DFT results

W6PCl17 (Imm2), neutral W vacancy (8-fold site), 24-atom cell, from the pure elements by HSE06+D3(BJ) (remark: doubtful: it includes the strain energy of another functional's geometry) => ΔEf 2.56 eV
rhombohedral TaIrCoAl intermetallic (No. 160), neutral H_i, 32-atom host supercell, chemical potentials taken from the elemental phases by rev-vdW-DF2 (remark: doubtful: it includes the strain energy of another functional's geometry) => ΔEf 0.90 eV
monoclinic Br5 Sb1 Sr4 (No. 12), neutral Sb_Br (site 2 of 3), 30-atom host supercell, chemical potentials taken from the elemental phases by r2SCAN+rVV10 (remark: doubtful: it includes the strain energy of another functional's geometry) => ΔEf 4.09 eV
triclinic CaPt5Sb (calcium platinum antimonide) (No. 2), neutral V_Ca (18-fold site), 42-atom host supercell, chemical potentials taken from the elemental phases by PBEsol => ΔEf 4.36 eV
trigonal P1 Si1 (No. 164), neutral V_P, 36-atom host supercell, P-rich regime by HSE06+D3(BJ) (remark: doubtful: it includes the strain energy of another functional's geometry) => ΔEf 3.38 eV
tetragonal BaMn2Sn2 intermetallic (No. 139), neutral V_Sn, 25-atom host supercell, chemical potentials taken from the elemental phases by HSE06 (remark: doubtful: it includes the strain energy of another functional's geometry) => ΔEf 3.25 eV
FrNa2Cu3P2 (R-3m), neutral P vacancy, 32-atom cell, from the pure elements by r2SCAN+D3(BJ)-ATM => ΔEf 3.29 eV
Cs2AsTe3 (P21/c), neutral Cs interstitial, 24-atom cell, from the pure elements by LDA (remark: doubtful: it includes the strain energy of another functional's geometry) => ΔEf -1.13 eV
orthorhombic WIrRh2 intermetallic (No. 38), neutral V_Rh (site 3 of 3), 32-atom host supercell, chemical potentials taken from the elemental phases by PET-OMAD-S (machine-learned potential) => ΔEf 2.72 eV
hexagonal LaScNiP2 (lanthanum scandium nickel phosphide) (No. 186), neutral V_Ni, 30-atom host supercell, chemical potentials taken from the elemental phases by r2SCAN => ΔEf 1.03 eV
orthorhombic ordered Ta0.5Nb0.5W3 (No. 65), neutral Nb_Ta, 32-atom host supercell, chemical potentials taken from the elemental phases by r2SCAN => ΔEf 0.13 eV
monoclinic C1 Hf4 N7 Zr4 (No. 8), neutral V_Zr (site 2 of 4), 48-atom host supercell, chemical potentials taken from the elemental phases by MACE-MPA-0 (machine-learned potential) => ΔEf 2.56 eV
tetragonal CaIrGa3 intermetallic (No. 107), neutral V_Ga (5-fold site), 25-atom host supercell, chemical potentials taken from the elemental phases by r2SCAN (remark: doubtful: it includes the strain energy of another functional's geometry) => ΔEf 1.57 eV
tetragonal Ca3LaSn12 intermetallic (No. 123), neutral Sn_Ca (site 2 of 2), 32-atom host supercell, chemical potentials taken from the elemental phases by OFR2 (remark: doubtful: it includes the strain energy of another functional's geometry) => ΔEf 2.36 eV
tetragonal KTaN2 (potassium tantalum nitride) (No. 122), neutral O_i, 32-atom host supercell, chemical potentials taken from the elemental phases by r2SCAN+D3(BJ)-ATM => ΔEf -0.71 eV
monoclinic MnAl5 intermetallic (No. 11), neutral V_Al (site 4 of 4), 36-atom host supercell, Al-rich regime by r2SCAN (remark: doubtful: the cells may be in different spin or electronic states, so their differences needn't come from the stated change) => ΔEf 0.07 eV
tetragonal AuAg2 intermetallic (No. 139), neutral Ag_Au, 27-atom host supercell, Au-rich regime by mBEEF (remark: doubtful: it includes the strain energy of another functional's geometry) => ΔEf 0.17 eV
CaSb (P-62m), neutral Ca interstitial, 36-atom cell, Sb-rich by SevenNet-0 (machine-learned potential) (remark: doubtful: the cell's symmetry or starting geometry may have kept it from a lower structure) => ΔEf 1.22 eV
monoclinic Al3 As2 P1 (No. 6), neutral P_Al (site 3 of 6), 48-atom host supercell, chemical potentials taken from the elemental phases by PBEsol => ΔEf 2.64 eV
cubic LiZrNiIn intermetallic (No. 216), neutral V_In, 32-atom host supercell, chemical potentials taken from the elemental phases by r2SCAN+rVV10 => ΔEf 4.64 eV
PtPd2Cu9 (P4/mmm), neutral Cu vacancy (site 1 of 4), 48-atom cell, from the pure elements by r2SCAN => ΔEf 1.37 eV
BaCa2LaAg4 (R-3m), neutral Ca-on-La antisite, 32-atom cell, from the pure elements by HSE06 (remark: doubtful: it includes the strain energy of another functional's geometry) => ΔEf 0.30 eV
monoclinic Fe1 S1 Se1 (No. 14), neutral S_i, 24-atom host supercell, chemical potentials taken from the elemental phases by SevenNet-l3i5 (machine-learned potential) => ΔEf 3.17 eV
monoclinic Ge1 O8 P2 Sr1 (No. 15), neutral P_i, 48-atom host supercell, chemical potentials taken from the elemental phases by r2SCAN+D3(BJ) => ΔEf 4.24 eV
tetragonal Ta2Mo3 intermetallic (No. 139), neutral V_Mo (8-fold site), 25-atom host supercell, Mo-rich regime by PBEsol => ΔEf 3.42 eV
monoclinic Al2 B5 N7 (No. 8), neutral V_B (site 2 of 3), 42-atom host supercell, chemical potentials taken from the elemental phases by r2SCAN+rVV10 (remark: doubtful: it includes the strain energy of another functional's geometry) => ΔEf 8.33 eV
trigonal Nb3Fe7CoAl intermetallic (No. 156), neutral V_Fe (next to 1 Co and 5 Fe), 36-atom host supercell, chemical potentials taken from the elemental phases by PET-OMat-S (machine-learned potential) (remark: not the ground state) => ΔEf 1.86 eV
Pt2CuGa3 (R-3c), neutral Pt vacancy, 24-atom cell, from the pure elements by SevenNet-0 (machine-learned potential) => ΔEf 2.05 eV
monoclinic H1 I1 O1 Pb1 (No. 12), neutral F_i, 32-atom host supercell, chemical potentials taken from the elemental phases by optB88-vdW (remark: doubtful: it includes the strain energy of another functional's geometry) => ΔEf -1.36 eV
monoclinic Sc4In2AlN7 (scandium indium aluminum nitride) (No. 8), neutral V_Sc (site 4 of 4), 42-atom host supercell, chemical potentials taken from the elemental phases by rev-vdW-DF2 (remark: doubtful: it includes the strain energy of another functional's geometry) => ΔEf 8.87 eV
1T-PtSe2, neutral O_i, 27-atom host supercell, Se-rich regime by r2SCAN+D3(BJ)-ATM => ΔEf -0.11 eV
monoclinic ScIn6GaN8 (scandium indium gallium nitride) (No. 6), neutral In_i, 32-atom host supercell, chemical potentials taken from the elemental phases by LDA (remark: doubtful: it includes the strain energy of another functional's geometry) => ΔEf 5.69 eV